First-principles data

Q: What does DFT-r2SCAN give for Y2Ir4GaSi3 (P-4m2)?
A: The perceptual lightness L* is 77, the CIELAB a* is 2, the CIELAB b* (+ yellow, − blue) is 2 and the C* is 3.

Task: estimate the DFT-r2SCAN result for Pt5W (Cmmm).
Answer: perceptual lightness L* 86, CIELAB a* -1, CIELAB b* (+ yellow, − blue) 1 and C* 2

Task: estimate the DFT-r2SCAN result for Ir6RhV (P4/mmm).
Answer: perceptual lightness L* 88, CIELAB a* 0.00, CIELAB b* (+ yellow, − blue) -1 and C* 1

Q: What does DFT-r2SCAN give for Nb4C2BiS (P-6m2)?
A: The perceptual lightness L* is 81, the CIELAB a* is -1, the CIELAB b* (+ yellow, − blue) is 10 and the C* is 10.

Task: estimate the DFT-r2SCAN result for HfPdAgIn (F-43m).
Answer: perceptual lightness L* 70, CIELAB a* 7, CIELAB b* (+ yellow, − blue) 5 and C* 9

Q: What does DFT-r2SCAN give for GaCuNb4C2 (P-6m2)?
A: The perceptual lightness L* is 74, the CIELAB a* is -1, the CIELAB b* (+ yellow, − blue) is -1 and the C* is 2.

Q: What does DFT-r2SCAN give for Al2FeMn (Pmmm)?
A: The perceptual lightness L* is 75, the CIELAB a* is 1, the CIELAB b* (+ yellow, − blue) is -1 and the C* is 2.

Task: estimate the DFT-r2SCAN result for Zn11CuMg (C2/m).
Answer: perceptual lightness L* 90, CIELAB a* 0.00, CIELAB b* (+ yellow, − blue) -1 and C* 1